* tetragonal antiperovskite Li₂HOCl: MS1 calculated bandgap 6.3 eV
* cobalt nickel indium antimonide CoNi₂InSb in P3m1: MS-PBEl near-Fermi-level density of states (DOS, window half-width ≈ 0.2 eV) 0.729 states/eV per atom